DFT results

BN (space group F-43m), in shear on (111) along [-1-12], other stresses relaxed
functional: DFT-r2SCAN
strain normal to the shear plane at 1.4% shear strain: 0.0 %
strain normal to the shear plane at 3.5% shear strain: 0.0 %
strain normal to the shear plane at 7% shear strain: 0.2 %
strain normal to the shear plane at 10.5% shear strain: 0.5 %
strain normal to the shear plane at 14% shear strain: 0.9 %
strain normal to the shear plane at 17.5% shear strain: 1.6 %